Computed values

Task: estimate the HISS result for Ir in an interstitial position in monoclinic HfO₂ [P2₁/c, monoclinic] (net spin moment: 1 μB for charge +2, 0 μB for charge +1).
Answer: mass-weighted displacement ΔQ between the charge states (+2/+1) 2.51 amu^½ Å and largest displacement of an atom between the charge states (+2/+1) 0.16 Å